DFT results

NbN [P-6m2], Ga migration by the vacancy mechanism, on Nb's site, paired with a vacancy of Nb by PBEsol on r2SCAN geometries (remark: not checked against measurements) → E_b(solute–vacancy), with E_b > 0 for attraction 0.35 eV